An indium atom occupying a silicon lattice site in ruthenium nickel silicide (RuNi<sub>3</sub>Si<sub>8</sub>) in Fmmm (substitution level 1/16) was studied in r2SCAN, where its substitution energy equals 1.3 eV. Within PBEsol, a (11-20)-oriented surface of SrFeO<sub>6</sub>I in P312 (slab thickness = 7.8 Å) (remark: not the ground state; doubtful: the cell isn't fully relaxed) is found to have a max. atomic spin moment m<sub>s</sub> of 2.281 Bohr magnetons. Within LDA, an arsenic atom occupying an antimony lattice site (site 4 of 6) in indium gallium antimonide (In<sub>5</sub>GaSb<sub>6</sub>) in Cm (substitution level 1/18) (remark: doubtful: it includes the strain energy of another functional's geometry) is found to have a substitution energy of -0.2 eV. Sn<sub>2</sub>Si<sub>7</sub>C in R3m was studied in r²SCAN+rVV10+SOC, where its density of states within about 0.4 eV of the Fermi energy equals 0.106 states/eV per atom. A neutral interstitial hydrogen atom in HfAuAg intermetallic in I4mm (calculated in a cell of 27 atoms) was studied in PBEsol, where its density of states within about 0.4 eV of the Fermi energy equals 0.409 states/eV per atom. A phosphorus atom occupying a sulfur lattice site (site 3 of 3) in Ti<sub>2</sub>Pt<sub>2</sub>S<sub>3</sub>Se<sub>5</sub> in Pm (substitution level 1/6) was studied in OFR2, where its density of states within about 0.4 eV of the Fermi energy equals 0.328 states/eV per atom. Within PBEsol, a sodium atom occupying a lithium lattice site in lithium tin selenide (Li<sub>2</sub>Sn<sub>2</sub>Se<sub>3</sub>) in P-1 (substitution level 1/10) is found to have a substitution energy of 0.6 eV. A tin atom occupying an indium lattice site (next to 2 P and 2 Sb) in In<sub>4</sub>PAsSb<sub>2</sub> in P-4m2 (substitution level 1/16) was studied in PBEsol+D3(BJ), where its calculated energy separation between the highest filled and lowest empty states equals 0.000 eV. Within r2SCAN, scandium uranium cobalt germanide (Sc<sub>3</sub>UCo<sub>6</sub>Ge<sub>2</sub>) in P3m1 is found to have a density of states within about 0.4 eV of the Fermi energy of 0.971 states/eV per atom and a U<sub>2</sub>Co<sub>3</sub>Ge–Sc<sub>2</sub>Co<sub>3</sub>Ge mixing energy (P63/mmc endmembers as reference) of 34.64 meV/atom. A phosphorus atom occupying a selenium lattice site (site 2 of 4) in Ge<sub>8</sub>S<sub>3</sub>Se<sub>4</sub>Te in Cm (substitution level 1/12) was studied in PET-OMAD-S (machine-learned potential), where its substitution energy equals 0.6 eV. Within MS-PBEl, a neutral Ba interstitial in Ba2Al in I4/mmm (27-atom cell, Al-rich) (remark: doubtful: it includes the strain energy of another functional's geometry) is found to have a formation energy E<sub>f</sub> of 1.2 eV. Within r2SCAN, Y<sub>4</sub>Au<sub>4</sub>Si<sub>3</sub>Ge in Cm is found to have a formation enthalpy of -0.9 eV per atom. Within rev-vdW-DF2, a two-dimensional structure of vanadium telluride (VTe<sub>3</sub>) in P2<sub>1</sub>/m (1-layer) is found to have a calculated electronic band gap of 0.0 eV. Within r²SCAN+SOC, a calcium atom occupying a lanthanum lattice site (6-fold site) in La<sub>3</sub>Al<sub>2</sub> intermetallic in P4/mbm (substitution level 1/18) is found to have a density of states within about 0.4 eV of the Fermi energy of 1.102 states/eV per atom. Within r²SCAN+rVV10, iron tin carbide (Fe<sub>3</sub>SnC) in Pm-3m is found to have a density of states within about 0.4 eV of the Fermi energy of 0.793 states/eV per atom. Bi<sub>2</sub>Sb<sub>4</sub>S<sub>3</sub>Te<sub>6</sub> in Cm was studied in r²SCAN+D3(BJ), where its average electron effective mass equals 0.28 m_0. inverse perovskite Sc<sub>3</sub>InN was studied in HSE06, where its density of states within about 0.4 eV of the Fermi energy equals 0.382 states/eV per atom. A tin atom occupying an indium lattice site (site 4 of 6) in In<sub>3</sub>GaSe<sub>2</sub>S<sub>2</sub> in P3m1 (substitution level 1/18) was studied in r²SCAN+D3(BJ)-ATM, where its calculated largest gap near E<sub>F</sub> equals 0.759 eV and its calculated energy separation between the highest filled and lowest empty states equals 0.000 eV. Neutral antisite niobium on the selenium sublattice in Nb<sub>4</sub>InTe<sub>4</sub>Se<sub>4</sub> in F-43m (calculated in a cell of 52 atoms) was studied in r²SCAN+SOC (remark: doubtful: the cells may differ in a second way, such as a distortion that only some of them made, so their differences needn't come from the stated change), where its density of states within about 0.4 eV of the Fermi energy equals 0.428 states/eV per atom. Within r²SCAN+SOC, a (010)-oriented surface of thallium copper zirconium sulfide (Tl<sub>2</sub>Cu<sub>2</sub>ZrS<sub>4</sub>) in C2/m (slab thickness = 5.6 Å) (remark: doubtful: it includes the strain energy of another functional's geometry) is found to have an E<sub>surf</sub> of 0.5 J/m^2. Within r2SCAN, a neutral B interstitial in Fe4GaGe3 in R3 (32-atom cell) is found to have a density of states within about 0.4 eV of the Fermi energy of 0.547 states/eV per atom, a spin polarization near the Fermi level of -35.84 %, a net magnetic moment of the simulation cell (spin only) of 30.31 Bohr magnetons and a max. atomic spin moment m<sub>s</sub> of 2.333 Bohr magnetons. Nb<sub>3</sub>Cr intermetallic in Fm-3m was studied in HSE06, where its density of states within about 0.2 eV of the Fermi energy equals 1.039 states/eV per atom and its average band velocity magnitude at E<sub>F</sub> equals 5.512 10⁵ m/s. Within LDA, the (100) surface of InGaSSe in Pmn21 (5.8 Å film) is found to have a conduction band minimum below the vacuum level of 5.1 eV. A (001)-oriented surface of Ta<sub>2</sub>Nb<sub>9</sub> intermetallic in C2/m (slab thickness = 18.6 Å) was studied in PBEsol, where its E<sub>surf</sub> equals 2.8 J/m^2.